Computed values

PbCu2Te3 in Imm2 | r²SCAN+rVV10 | ΔE_f: -0.11 eV atom⁻¹
Mn3Si2Se6 in P-31c | r²SCAN+rVV10 | largest atom-resolved magnetic moment: 4.42 Bohr magnetons | magnetization: 0.24 T | energy of the lowest non-ferromagnetic order relative to the ferromagnetic state: -59 meV per magnetic atom
nickeline (nickel monoarsenide) in P63/mmc, (11-24)-oriented surface, without spin polarization | r²SCAN+rVV10 | E_surf: 1.30 J/m²
YNi4Pt in Cmmm | DFT (r2SCAN) | volumetric mass density: 10.14 g/cm3 | energy above the convex hull of competing phases: -20 meV/atom | cohesive energy (E_coh): 5.21 eV atom⁻¹ | density of states at the Fermi level: 0.70 per eV per atom
ramsdellite titania in Pnma, without spin polarization | DFT (r2SCAN) | volumetric mass density: 3.90 g/cm3 | cohesive energy (E_coh): 6.72 eV atom⁻¹ [lab value: TiO2 (TiO2-R (ramsdellite), Pnma): density = 3.87 g/cm³; TiO2 (phase not stated): cohesive energy = 1913 kJ/mol (standard enthalpy of atomisation at 298 K)]
Sc5TiN6 in C2/m | DFT (r2SCAN) | mean atomic volume: 11.0 Å3/atom
Sc8ZrSi2N6 in R-3 | DFT (r2SCAN) | calculated E_g: 0.00 eV
Zr4MnCu in P4/mcc | DFT (r2SCAN) | bulk elastic modulus: 99 GPa
NaB6 in Pm-3m, (100) surface | DFT-PBEsol | E_surf: 1.55 J/m²
K2CuP4O12 in P21/c | DFT (r2SCAN) | volumetric mass density: 2.51 g/cm3 | energy above the convex hull of competing phases: 33 meV/atom | cohesive energy (E_coh): 5.00 eV atom⁻¹ [lab value: K2CuP4O12 (Cc): density = 2.91 g/cm³ (single crystal, X-ray diffraction)]
In12Sb3AsO28 in C2/m | hybrid DFT (HSE06) | mean atomic volume: 11.9 Å3/atom
ScAl7V24O72 in P-1 | DFT (r2SCAN) | volumetric mass density: 2.83 g/cm3 | energy above the convex hull of competing phases: 6 meV/atom | cohesive energy (E_coh): 5.99 eV atom⁻¹
GdHfRh2 (111) in Fm-3m | DFT (r2SCAN) | E_surf: 1.47 J/m²
BaInBi (101) in Pnma | RPBE (remark: relaxed again to a b axis 9% longer than its try's) | adsorption energy of atomic oxygen at the GGA-RPBE level: -0.84 eV | RPBE E_ad(CO): -0.34 eV | RPBE-calculated ΔE_ads(O) − ΔE_ads(CO): -0.50 eV
Fe2CoPt4Cu in P4mm | DFT (r2SCAN) | ΔE for the lowest-energy site swap of two unlike atoms: -0.45 eV
PbY4Ti3O14 in R-3m | an optimally tuned hybrid with spin-orbit coupling | calculated E_g: 4.49 eV
In7TaSe20 (100) in P1 | r²SCAN+rVV10 | E_surf: 0.20 J/m²
Mg7Tl5 in C2/m | r²SCAN+rVV10 | magnetic moment per atom: 0.00 μB per atom
GaTi4N3 in P63/mmc, (10-12) surface | DFT-PBEsol | electron work function: 3.35 eV
aluminium antimonate in I41md | DFT (r2SCAN) | ΔE_f: -2.31 eV atom⁻¹
CoNiPt2 in P4/mmm | DFT (r2SCAN) | calculated E_g: 0.00 eV
Cd15NiSi16N32 in P1 | hybrid DFT (HSE06) | calculated E_g: 2.86 eV
Ti3GaN in Cmcm, neutral N vacancy (V_N), N-rich regime | DFT (r2SCAN) | E_form: 5.01 eV
GaIr3O8 in Immm | DFT (r2SCAN) | mean atomic volume: 10.5 Å3/atom